Calculated properties

formula; system; method; remark; result
loss of a C atom from COH* to the Ir(100) surface, leaving OH* + C*; -; optB88-vdW//rev-vdW-DF2; the same calculation in rev-vdW-DF2 missed its lab check; activation barrier from the adsorbed reactant 1.32 eV
reaction Rh(MeCp)(chd)* → Rh(cyclo[C(CH2)CHCHCHCH])(chd)* + H* on Rh(111) precovered with 7.6 O per nm²; 1.57 nm² cell, chd: 1,3-cyclohexadiene; r2SCAN+rVV10//rev-vdW-DF2; "the same calculation in rev-vdW-DF2 missed its lab check on clean surfaces' barriers; includes a transfer of charge that depends on the cell, and is probably overstated; the layer has a lower arrangement that the search missed; the barrier may be too high, as the path starts above the reactants' lowest state; the layer rearranges into a higher form than its reference, and a lower one may exist; the search may have missed a lower arrangement of the layer; the slab's lower magnetic state isn't used"; activation barrier from the adsorbed reactant 0.50 eV
SiH₃N(CH₃)₂(ads) → SiH₂N(CH₃)₂(ads) + H(ads) on Me-amd-precovered (3.2 nm⁻²) Co/Si-terminated CoSi(100); 1.56 nm² cell, Me-amd: N,N'-dimethylacetamidinate; r2SCAN+rVV10//rev-vdW-DF2; "the same calculation in rev-vdW-DF2 missed its lab check on clean surfaces' barriers; it may split as it lands; the layer has a lower arrangement that the search missed; the slab's lower magnetic state isn't used"; activation barrier from the adsorbed reactant 0.27 eV
the reaction CH3CH2CH2CH2* → CH3CH2CH2CH* + H* on Al/Cu-terminated θ-CuAl2(101); -; rev-vdW-DF2; this method missed its lab check; activation barrier from the adsorbed reactant 1.29 eV
loss of one H atom from adsorbed CH₄ to the Al/Ru-terminated RuAl(110) surface, leaving CH₃* and H*; -; RPBE//rev-vdW-DF2; the reactant is unbound in this method, so this means little; activation barrier from the adsorbed reactant 0.75 eV
Si₃H₈* ⟶ SiH₃SiH₂* + SiH₃* on Ni/Si-terminated NiSi(111) with an acetylacetonate areal density of 1.9 per nm²; 1.54 nm² cell, acac: acetylacetonate; optB88-vdW//rev-vdW-DF2; "the same calculation in rev-vdW-DF2 missed its lab check on clean surfaces' barriers; an adsorbed state may be short-lived; the surface itself rearranges; only an estimate, as no saddle converged"; activation barrier from the adsorbed reactant 1.07 eV
loss of one Cl atom from adsorbed SiClI to the Co/Si-terminated CoSi₂(110) surface, leaving SiI* and Cl*; -; optB88-vdW//rev-vdW-DF2; "the same calculation in rev-vdW-DF2 missed its lab check; the barrier may be too low, as DFT didn't follow the whole path"; activation barrier from the adsorbed reactant 0.44 eV
SiH₃N(CH₃)₂* → SiH₂N(CH₃)₂* + H* on Mo₃Si(110), Si-terminated, 3.7 PF₃ nm⁻² precoverage; in-plane cell area 1.35 nm²; RPBE//rev-vdW-DF2; "the layer rearranges into a higher form than its reference, and a lower one may exist; the reactant is unbound in this method, so this means little"; activation barrier from the adsorbed reactant 0.12 eV
the reaction CH3OH* → CH3O* + H* on Ru(0001) precovered with 1.3 (Cp) per nm²; 1.59 nm² cell; optB88-vdW//rev-vdW-DF2; the same calculation in rev-vdW-DF2 missed its lab check on clean surfaces' barriers; "activation barrier from the adsorbed reactant 0.66 eV; reverse activation barrier from the separately adsorbed products 1.29 eV"
SiFI₃* dissociation to SiI₃* + F* over the hexagonal MoSi₂(101̄1) surface with Si termination; -; RPBE//rev-vdW-DF2; the reactant is unbound in this method, so this means little; activation barrier from the adsorbed reactant 1.09 eV
N₂H₄(ad) → 2 NH₂(ad) on Mo(321) (N(CH₃)₂ precoverage: 3.6 nm⁻²); in-plane cell area 1.11 nm²; RPBE//rev-vdW-DF2; -; "activation barrier from the adsorbed reactant 0.45 eV; reverse activation barrier from the separately adsorbed products 3.41 eV; energy of the transition state less that on the clean surface, both relative to the gas 1.48 eV"
CH₂N* → CH₂* + N* on the Al-terminated NiAl(100) surface; -; optB88-vdW//rev-vdW-DF2; the same calculation in rev-vdW-DF2 missed its lab check; activation barrier from the adsorbed reactant 1.29 eV
reaction Ti(CH3)2Cp2* → Ti(CH2)(CH3)Cp2* + H* on Si-terminated C54-TiSi2(111) precovered with 13.2 H per nm²; in-plane cell area 1.82 nm²; optB88-vdW//rev-vdW-DF2; "the same calculation in rev-vdW-DF2 missed its lab check on clean surfaces' barriers; the surface itself rearranges; the layer rearranges into a lower form than its reference; the layer has a lower arrangement that the search missed; the barrier may be too high, as the path starts above the reactants' lowest state; counts from the reactant's rearranged layer; the top may be too high, as its layer is in a higher form than the reactant's; the search may have missed a lower arrangement of the layer; may include a further rebuilding of the surface; only an estimate, as no saddle converged"; activation barrier from the adsorbed reactant 2.20 eV
SiH₃CH₃* → SiH₂CH₃* + H* on Ru/Si-terminated CsCl-type RuSi(110) with 7.2 Cl/nm² preadsorbed; in-plane cell area 0.97 nm²; r2SCAN+rVV10//rev-vdW-DF2; "the same calculation in rev-vdW-DF2 missed its lab check on clean surfaces' barriers; the layer rearranges into a higher form than its reference, and a lower one may exist; the surface itself rearranges"; activation barrier from the adsorbed reactant 0.65 eV
dissociation of adsorbed cyclo[C(CH₃)CH₂CH₂CH₂CH₂] into adsorbed cyclo[C(CH₃)CH₂CH₂CH₂CH] and adsorbed H on the Si-terminated (210) surface of HfSi (cell axes ordered b < c < a); -; rev-vdW-DF2; this method missed its lab check; activation barrier from the adsorbed reactant 0.44 eV
AlCl₂I* → AlCl₂* + I* on the Al-terminated Ni₂Al₃(101̄1) surface; -; optB88-vdW//rev-vdW-DF2; the same calculation in rev-vdW-DF2 missed its lab check; "activation barrier from the adsorbed reactant 0.28 eV; energy of the transition state relative to the gas-phase reactant -2.51 eV"